First-principles data

With LDA, we obtain for spinel Co3Se4 in Fd-3m a near-Fermi-level density of states (DOS, window half-width ≈ 0.4 eV) of 0.725 states/eV per atom. With r²SCAN, we obtain for CGe in P3m1 an average volume per atom of 11.9 Å3/atom. With vdW-DF3-opt2, we obtain for Br4Cs2Pb in C2/m (remark: doubtful: it includes the strain energy of another functional's geometry) a formation energy per atom of -1.69 eV/atom. Calculations on AuPd4 in I4/mmm with r²SCAN yield an a-axis lattice constant of 2.790 Å, a c lattice constant of 19.82 Å, a mass per unit volume of 13.40 g/cc, an average nearest-neighbour interatomic distance of 2.767 Å and a closest interatomic contact involving gold of 2.790 Å. Calculations on Ga2O6BrCl in R3m with r²SCAN yield an average electron effective mass of 0.60 mₑ. Calculations on MgAl2GeO6 in P-3m1 with HSE06+D3(BJ) yield a calculated direct gap E_g,dir of 1.626 eV and a median photon energy of the optical transitions of 12.82 eV. With r²SCAN, we obtain for MoO6V2 in P-31m an a-axis lattice constant of 4.861 Å, a c lattice constant of 4.443 Å, a mass per unit volume of 5.366 g/cc, an average nearest-neighbour interatomic distance of 1.955 Å, a shortest Mo–neighbor distance in the first coordination shell of 1.968 Å and a longest Mo bond length in the first coordination shell of 1.968 Å. With HSE, we obtain for Ag2IrMo2Pt3 in Pmm2 (on the lattice of Mo2IrCo2Pt3) a calculated energy band gap of 0.00 eV. Calculations on ordered Cd0.25Hg0.75S in R3m (-2.4% uniaxial strain along [11-20]) with r²SCAN yield an a-axis lattice constant of 4.206 Å, a c lattice constant of 41.22 Å, a mass per unit volume of 6.773 g/cc, an average nearest-neighbour interatomic distance of 2.555 Å, a shortest S–neighbor distance in the first coordination shell of 2.546 Å and a longest S bond length in the first coordination shell of 2.569 Å. Calculations on Au6LuY in Pmm2 with r²SCAN+SOC yield an average volume per atom of 19.2 Å3/atom. Calculations on LuF3 in P63/m with HSE yield a calculated direct gap E_g,dir of 10.64 eV. With PET-OMat-S (machine-learned potential), we obtain for FeMn3Pt4 in P4/mmm (remark: not the ground state) an average volume per atom of 14.7 Å3/atom.